First-principles data

With LAK, we obtain for tetragonal Ag1 Ni1 Pt4 (space group P4/mmm) (FM ordering) a total magnetic moment per atom of 0.3 μB per atom.

Calculations on CMn2 (space group C2/m) (spins up-down-up-down) with WC yield a mean density of states in a window of roughly ±0.4 eV centred on E<sub>F</sub> of 1.098 states/eV per atom and a maximum local spin moment of 1.589 Bohr magnetons.

With GGA-PBEsol, we obtain for orthorhombic As1 B4 P3 (space group Amm2) (lattice fixed to that of B<sub>4</sub>P<sub>3</sub>Sb) a bulk modulus B of 117 GPa.

With rev-vdW-DF2, we obtain for monoclinic Cl6 Ga1 V2 (space group C2/m) a total magnetic moment per atom of 0.6 μB per atom.